Computed values

| compound | space group | system | theory | E_vac − E_VBM [eV] |
|---|---|---|---|---|
| Mg2SSe | Pmmn | (010) surface, 5.3 Å film | optB86b-vdW | 5.41 |
| Hg2S3TeZn2 | P3m1, #156 | (11-20) facet, slab thickness = 8.1 Å | HISS | 6.01 |